Calculated properties

PET-OMat-S+D3(BJ) (machine-learned potential) gives NaInSe2 in R-3m, rhombohedral (uniaxially strained by +1.2% along [1-100]) a strain energy of 0.726 meV atom⁻¹ and a σ (uniaxial, tension positive) of 0.823 GPa.